Calculated properties

We ran r2SCAN molecular dynamics on one impact of a neutral 25 eV Ar atom on H-saturated Si(111) (one H per top Si) after 5.2 nm⁻² of exchange, Br replacing H (normal incidence, impact parameter 0.73 Å to Br (2.2 Å above the top) and 0.72 Å to Si (at the top), slab at 0 K) (remark: one trajectory, not a mean) and found that its final kinetic energy Ek of the atoms left behind after a 490 fs simulation is 3.52 eV, its rise in the system's potential energy when the run ends at 490 fs is 9.23 eV and its energy transferred to the surrounding solid, modelled by damping, over the full 490 fs trajectory is 5.93 eV.

When a phosphorus-on-silicon substitution complexed with a vacancy on the hafnium sublattice (P_Si–V_Hf) in HfSiO4 [I4_1/amd] (charge 0, spin 1/2, about C1 symmetry, nucleus: P with 4 O at 1.50 to 1.56 Å, part of the defect, 4.4 Å from the atom with the most spin) is calculated with HSE06 (remark: this charge is never the stable one), the atomic spin population (Voronoi partitioning) is 0.000 electrons.

When a substitutional antimony impurity complexed with a substitutional tin impurity (Sb_Ge–Sn_Ge) in α-Ge (at the measured lattice, charge +1, atom: Sb with 3 Ge at 2.61 Å and 1 Sn at 2.76 Å, part of the defect) is calculated with r2SCAN, the QTAIM atomic charge of Sb in the ground state is -0.10 e.

We ran a collision-limit estimate on ωB97M-V//PBE0-D3(BJ) on the gas-phase reaction ZrCpF3 → ZrCpF2 + F (remark: not checked against measurements) and found that its common logarithm of an upper bound on the high-pressure-limit rate constant in s⁻¹ at 200 °C is -51.9, its common logarithm of an upper bound on the high-pressure-limit rate constant in s⁻¹ at 300 °C is -39.9 and its common logarithm of an upper bound on the high-pressure-limit rate constant in s⁻¹ at 400 °C is -31.5.